* NbMn2Ga in Fm-3m, spins alternating (110) planes: MVS average DOS within approximately ±0.4 eV of the Fermi level 0.541 states/eV per atom, largest local magnetic moment (spin contribution) 2.903 Bohr magnetons